Boltzmann equation in r2SCAN+U run on magnesium vanadium oxide MgV4O10 [P-1, No. 2] (remark: without scattering by spins) finished: lattice thermal conductivity anisotropy κ_max/κ_min at 300 K (r2SCAN+U) = 1.52, smallest eigenvalue of the κ_lat tensor (r2SCAN+U, T = 300 K) = 6.98 W/m-K, average lattice thermal conductivity at 300 K from the Boltzmann transport equation with r2SCAN+U = 9.01 W/m-K
Boltzmann equation in r2SCAN+U run on BaCuO2(O2) [P-1] (remark: without scattering by spins) finished: lattice thermal conductivity anisotropy κ_max/κ_min at 300 K (r2SCAN+U) = 1.53, smallest eigenvalue of the κ_lat tensor (r2SCAN+U, T = 300 K) = 2.14 W/m-K, average lattice thermal conductivity at 300 K from the Boltzmann transport equation with r2SCAN+U = 2.65 W/m-K
Boltzmann equation in r2SCAN+U run on lanthanum magnesium molybdenum oxide La4MgMo2O12 [P-1, No. 2] (remark: without scattering by spins) finished: lattice thermal conductivity anisotropy κ_max/κ_min at 300 K (r2SCAN+U) = 1.39, smallest eigenvalue of the κ_lat tensor (r2SCAN+U, T = 300 K) = 1.91 W/m-K, average lattice thermal conductivity at 300 K from the Boltzmann transport equation with r2SCAN+U = 2.36 W/m-K
Boltzmann equation in r2SCAN+U run on Li4Fe(As3O9)2·4H2O [P-1, No. 2] (remark: without scattering by spins) finished: lattice thermal conductivity anisotropy κ_max/κ_min at 300 K (r2SCAN+U) = 1.3, smallest eigenvalue of the κ_lat tensor (r2SCAN+U, T = 300 K) = 1.10 W/m-K, average lattice thermal conductivity at 300 K from the Boltzmann transport equation with r2SCAN+U = 1.26 W/m-K
Boltzmann equation in r2SCAN+U run on Mn7(PO4)6 [P-1] (remark: without scattering by spins) finished: lattice thermal conductivity anisotropy κ_max/κ_min at 300 K (r2SCAN+U) = 1.99, smallest eigenvalue of the κ_lat tensor (r2SCAN+U, T = 300 K) = 0.86 W/m-K, average lattice thermal conductivity at 300 K from the Boltzmann transport equation with r2SCAN+U = 1.31 W/m-K
Boltzmann equation in r2SCAN+U run on iron oxide Fe14O15 [P-1, No. 2] (remark: without scattering by spins) finished: lattice thermal conductivity anisotropy κ_max/κ_min at 300 K (r2SCAN+U) = 1.13, smallest eigenvalue of the κ_lat tensor (r2SCAN+U, T = 300 K) = 5.37 W/m-K, average lattice thermal conductivity at 300 K from the Boltzmann transport equation with r2SCAN+U = 5.69 W/m-K
Boltzmann equation in r2SCAN+U run on Mn3Nb6O11 [P-3m1] (remark: without scattering by spins) finished: lattice thermal conductivity anisotropy κ_max/κ_min at 300 K (r2SCAN+U) = 1.19, smallest eigenvalue of the κ_lat tensor (r2SCAN+U, T = 300 K) = 11.02 W/m-K, average lattice thermal conductivity at 300 K from the Boltzmann transport equation with r2SCAN+U = 12.40 W/m-K